{"compound": "α-alumina", "space_group": "R-3c, no. 167", "system": "point defect Ga(Al), charge -1, spin 1/2, about C3 symmetry, nucleus: Al with 6 O at 1.81 to 1.99 Å, 3.67 Å from the atom with the most spin, mean of 3 alike", "method": "PBEsol on HSE06 geometries", "remark": "this charge is never the stable one", "²⁷Al quadrupolar coupling constant [MHz]": -3.73, "Voronoi spin population of the atom [electrons]": 0.003}
{"compound": "AlN (aluminum nitride)", "system": "point defect V(N), charge +2, spin 1/2, about C3v symmetry, nucleus: Al with 3 N at 1.82 Å, 3.66 Å from the atom with the most spin", "method": "PBEsol on HSE06 geometries", "²⁷Al quadrupolar coupling constant [MHz]": 27.1, "Voronoi spin population of the atom [electrons]": 0.074}